Calculated properties

Crystal  Space group  Theory  Shear modulus [GPa]  Young's modulus [GPa]
dihafnium silicide (Hf2Si)  I4/mcm  r2SCAN+rVV10  112  269